Simulation summary

[transition-state theory on HSE06-D3(BJ)//r2SCAN+rVV10] Cu2O(100) with a bridging OH density of 5.6 nm⁻², as a model of the native oxide on Cu, reaction C4H10O3P* + H2O → BuPO3H2 + OH* at a full inhibitor layer of butylphosphonic acid (bound by BuPO3H2 + OH* → PC4H10O3* + H2O; 5.6 per nm²), 1.43 nm² cell, gas at 10 Pa (remark: r2SCAN+rVV10 missed its lab check on layers' densities and losses; a higher saddle may lie on the way): log10 of the net rate per site in s⁻¹ at 150 °C, ignoring competing reactions = -14.4, log10 of the net rate per site in s⁻¹ at 250 °C, ignoring competing reactions = -11.5, log10 of the net rate per site in s⁻¹ at 350 °C, ignoring competing reactions = -9.5, log10 of the net rate per site in s⁻¹ at 450 °C, ignoring competing reactions = -8.1
[r2SCAN] RuAl (Pm-3m), Zn on Ru's site: ΔV_rel, 216-site supercell = 1.6 Å3, distance from the point-defect atom to the closest aluminum atom = 2.69 Å, Bader net charge of the zinc atom forming the defect = -0.37 e
[harmonic transition-state theory on optB88-vdW//rev-vdW-DF2] dissociation of adsorbed SiFCH3 into SiCH3* and F* on Si-terminated CoSi2(111) (remark: the same calculation in rev-vdW-DF2 missed its lab check on barriers): base-10 logarithm of the forward reaction rate constant in s⁻¹ at 200 °C = 4.2, base-10 logarithm of the forward reaction rate constant in s⁻¹ at 300 °C = 5.7, base-10 logarithm of the forward reaction rate constant in s⁻¹ at 400 °C = 6.8, log10 of the reverse rate constant in s⁻¹ at 300 °C, per site at unit coverages = 7.9
[r2SCAN] interstitial N at the coincidence interface of Si-terminated CoSi2(111) with Ru(0001), most stable site, one solute atom per 0.86 nm², matched at 7:13 surface cells, rotated by 5.2°, Ru strained by 2% and 2% (remark: an idealized interface, with no sites tried inside the Ru): closest N-Ru separation at the solute atom = 1.95 Å, Bader charge of the N solute = -1.10 e, volume of the Voronoi polyhedron around the N solute = 8.5 Å3